DFT results

At the r²SCAN+rVV10 level, the reaction Ge (adatom) + Si (top layer) → Ge (top layer) + Si (adatom) (incorporation of an adatom) on clean Si(001)-2×1 (2.36 nm² cell) shows an average bond length between the Ge adatom and the host atoms of 2.48 Å and an average bond length between Ge in the topmost layer and the host atoms of 2.46 Å.